Calculated properties

Cu3Mn9C2N [P-3m1, no. 164]
functional: AM05
remark: doubtful: it includes the strain energy of another functional's geometry
alloy formation enthalpy from the Pm-3m parent compounds Mn3CuN and Mn3CuC: -4.446 meV per atom